Calculated properties

1. AlCd2AuTe4 (space group I-42m), on the lattice of AgCd2AlTe4: DFT-PBEsol bulk modulus 46 GPa
2. Mo2W3Nb4 (space group P-3m1): DFT-HSE06 bulk modulus 251 GPa
3. tungsten(IV) oxide (space group R3m): vdW-DF-cx bulk modulus 114 GPa
4. CoCs5SeO2 (space group P4/mmm): DFT-PBEsol bulk modulus 21 GPa
5. CuPtCo2 (space group Pmmm): PET-OMat-S (machine-learned potential) bulk modulus 184 GPa
6. Au3Mo (space group Pmmn): SevenNet-0 (machine-learned potential) (remark: doubtful: it relaxed to a cell whose proportions differ from the given one's by over 8%) bulk modulus 136 GPa
7. ordered ZnSe0.8Te0.2 (space group R3m): Stillinger-Weber (force field) bulk modulus 74 GPa
8. Sc4IrPt2Zn (space group R-3m): PET-OMAD-S (machine-learned potential) bulk modulus 128 GPa
9. CoHf2 (space group I4/mcm): DFT-r2SCAN bulk modulus 141 GPa
10. Ti2FeN (space group R-3m): MACE-MPA-0 (machine-learned potential) (remark: doubtful: it relaxed to a cell whose proportions differ from the given one's by over 8%) bulk modulus 154 GPa
11. CdLi2SiTe4 (space group I-42m): DFT-PBEsol bulk modulus 30 GPa
12. In2Al3AsBi4 (space group R3m), on the lattice of In2Al3AsSb4: PET-MAD-S 1.6 (machine-learned potential) bulk modulus 60 GPa
13. MnGeO3 (space group R32): DFT-r2SCAN (remark: not the ground state) bulk modulus 198 GPa
14. PtCd2Sr (space group Cmcm): PET-OMat-S (machine-learned potential) bulk modulus 48 GPa
15. MgTaCo2 (space group Fm-3m), on the lattice of MgZrCo2: DFT-r2SCAN bulk modulus 129 GPa
16. InNiPdMg (space group F-43m): DFT-PBEsol bulk modulus 123 GPa
17. PbIn2Ni5 (space group I4/mmm): PET-OMat-S (machine-learned potential) bulk modulus 126 GPa
18. Al4Co2Fe (space group I4/mmm): DFT-r2SCAN (remark: doubtful) bulk modulus 134 GPa
19. Ti2HfSiC4 (space group P3m1): PET-OMAD-S (machine-learned potential) bulk modulus 161 GPa
20. Zr4Si2CN (space group P-3m1), on the lattice of Ti4Si2CN: DFT-PBEsol bulk modulus 390 GPa
21. magnesium telluride (space group R-3m): PET-OMAD-S+D3(BJ) (machine-learned potential) bulk modulus 28 GPa
22. Pd2RuV (space group P4/mmm): DFT-PBEsol bulk modulus 253 GPa
23. IrPTe (space group P21/c): DFT-PBEsol bulk modulus 161 GPa
24. IrAg2SrF8 (space group P2/m): SevenNet-l3i5 (machine-learned potential) (remark: doubtful: it relaxed to a cell whose proportions differ from the given one's by over 8%) bulk modulus 25 GPa